Q: What does HSE give for a Si dangling bond (backed by two Si and one Ge) with added H near the interface of HfO2/SiO2 on Si0.5Ge0.5(001) strained to Si (0.6 Å deep in Si$_{0.5}$Ge$_{0.5}$ from interface 4, the bottom (001) face of Si$_{0.5}$Ge$_{0.5}$ in contact with SiO$_{2}$) (remark: one site in one model; shallow levels aren't counted; a lower structure may be missing)?
A: The charge state with the lowest formation energy at every Fermi level in the Si$_{0.5}$Ge$_{0.5}$ gap is 0.00 e.

Q: What does r²SCAN give for an O vacancy in the near-interface region of SiO$_{2}$ on strained Si$_{0.5}$Ge$_{0.5}$(001) (matched to Si) (Si$_{0.5}$Ge$_{0.5}$ side of interface 2, depth 0.1 Å, 2 Si first neighbours) (remark: one site in one model; shallow levels aren't counted)?
A: The charge state with the lowest formation energy at every Fermi level in the Si$_{0.5}$Ge$_{0.5}$ gap is 0.00 e.